electron-impact cracking of MoH<sub>2</sub>F<sub>3</sub> gas to MoHF<sub>3</sub>⁺ + H + 2e⁻
functional: ωB97M-V//ωB97X-D3(BJ)
remark: not checked against measurements
thermochemical threshold E<sub>th</sub>(0 K): 11.28 eV